| formula | symmetry | system | functional | remark | result |
|---|---|---|---|---|---|
| orthorhombic Zr(CN2)2 | Pbcn, orthorhombic | - | r2SCAN+rVV10 | - | formation energy per atom -0.60 eV/atom |
| tetragonal Co6Pd2C | P4/mmm, tetragonal | - | r2SCAN meta-GGA | - | atomic volume 11.8 Å^3/atom |
| trigonal RbPt2S3 | P-3m1, trigonal | - | HSEsol | - | formation energy per atom -0.85 eV/atom |
| trigonal ZnZrN | P3m1, trigonal | - | r2SCAN meta-GGA | - | formation energy per atom -1.01 eV/atom |
| MnGeTeO6 | P321 | - | HSE06+D3 | - | theoretical band gap 2.11 eV |
| trigonal GaCrMoTe4 | P3m1, trigonal | - | r2SCAN+rVV10 | the magnetic order is undecided | maximum magnetic moment on an individual atom 3.84 Bohr magnetons; saturation magnetization 0.20 T; abs(P(EF)) 96 %; magnetic energy difference ΔE = E_other − EFM (lowest-energy other order) 0.0 meV per magnetic atom |
| monoclinic W3Se5S5(001) surface | P2_1, monoclinic | - | r2SCAN+rVV10 | - | E_vac − E_VBM 5.00 eV |
| triclinic Ga2NbO5 | P-1, triclinic | - | r2SCAN meta-GGA | - | theoretical lowest direct bandgap 0.51 eV |
| monoclinic Co2IBr3 | C2, monoclinic | - | r2SCAN+U | - | atomic volume 33.1 Å^3/atom |
| orthorhombic Na5AlS4 | Pmc2_1, orthorhombic | ISPIN = 1 | r2SCAN+rVV10 | - | formation energy per atom -1.34 eV/atom |
| rhombohedral Nb6Si | R-3m, rhombohedral | - | r2SCAN meta-GGA | - | theoretical band gap 0.00 eV |
| rhombohedral CaTiAs2 | R-3m, rhombohedral | - | r2SCAN meta-GGA | - | atomic volume 21.2 Å^3/atom |
| Ga2RuO7 | Pa-3 | - | r2SCAN+rVV10 | - | theoretical lowest direct bandgap 0.70 eV |
| CsMn4AsS3 | P42/m | - | HSE06 hybrid DFT | - | maximum magnetic moment on an individual atom 4.33 Bohr magnetons; saturation magnetization 0.00 T; magnetic energy difference ΔE = E_other − EFM (lowest-energy other order) -120 meV per magnetic atom |
| Fe7Si | Pm-3 | u: 7.6, double counting: fixed, bands: pbesol, kelvin: 600 | PBEsol+DMFT at 600 K with U = 7.6 eV and a fixed double counting, paramagnetic | - | DMFT spectral gap in the paramagnetic state 0.0 eV; mass enhancement m*/m from DFT+DMFT 4.27; DMFT electronic specific heat coefficient per formula unit 239.4 mJ/(mol K²); largest long-lived local moment along one axis in paramagnetic DMFT 1.68 Bohr magnetons; maximum DMFT instantaneous local moment √⟨m_z²⟩ 2.32 Bohr magnetons |
| tetragonal GaAlV4O8 | I-4m2, tetragonal | - | r2SCAN+U | - | bulk modulus 210 GPa |